[r²SCAN] Sc4SnSiN (Cmcm): unsigned quadrupole coupling constant (QCC) of N = 1.26 MHz, highest NQR transition frequency for N = 0.944 MHz
[r²SCAN] Ga8AgY2 (No. 123): average volume per atom = 19 Å^3/atom
[HSE] CdCuKS2 (No. 13): theoretical band-gap energy = 3.2 eV
[r²SCAN] Au3CuPd4 (No. 139): imaginary part of the interband dielectric function at 0.5 eV = 40, imaginary part of the interband dielectric function at 0.75 eV = 31, imaginary part of the interband dielectric function at 1 eV = 27, imaginary part of the interband dielectric function at 1.25 eV = 25, imaginary part of the interband dielectric function at 1.5 eV = 21, imaginary part of the interband dielectric function at 2 eV = 15
[r2SCAN+rVV10] Au2CaBr8 (No. 97): average net Bader charge per Ca atom = 1.59 e, average net Bader charge per Au atom = 0.56 e, average net Bader charge per Br atom = -0.34 e
[r²SCAN] GaAu4 (No. 65): average volume per atom = 18 Å^3/atom
[r²SCAN] Sn4ZnV (No. 124): g(E_F) = 0.52 per eV per atom
[r²SCAN] ZrInCuTe2S (No. 63): number of electrons in occupied 3d states per Cu atom = 9.7, barycentre of the filled part of the Cu 3d band referenced to the valence band edge E_v = -2.84 eV, number of electrons in occupied 5s states per In atom = 1.8, barycentre of the filled part of the In 5s band referenced to the valence band edge E_v = -3.77 eV, number of electrons in occupied 5p states per In atom = 1.1, number of electrons in occupied 4d states per Zr atom = 2.9
[r²SCAN] ZnAuLa (No. 194): average volume per atom = 23 Å^3/atom
[r2SCAN+rVV10] CrSrCsS4 (No. 11): formation energy per atom = -1.4 eV per atom
[r²SCAN] NiCaGe3 (No. 107): imaginary part of the interband dielectric function at 3 eV = 16, imaginary part of the interband dielectric function at 5 eV = 8.7
[HSE] Tl2CdMnBr6 (R-3): theoretical band-gap energy = 3.0 eV
[r²SCAN] VNbTi2 (No. 216): reflectance at 450 nm = 49 %, reflectance at 550 nm = 47 %, reflectance at 633 nm = 49 %, reflectance at 650 nm = 50 %
[r²SCAN] LuCu2Si2 (I4/mmm): compression modulus = 129 GPa
[r2SCAN+U+rVV10] MnTl2CsBr6 (No. 14): average volume of cesium atoms by Bader partitioning = 40.4 Å³, average volume of thallium atoms by Bader partitioning = 33.2 Å³, average volume of manganese atoms by Bader partitioning = 10.9 Å³, average volume of bromine atoms by Bader partitioning = 36.6 Å³
[r2SCAN+rVV10] InSiSe3 (No. 12): m_e*[010] = 0.14 m0, effective electron mass at 15° to the [101] direction = 0.56 m0, effective electron mass at 2° to the [10−1] direction = 1.4 m0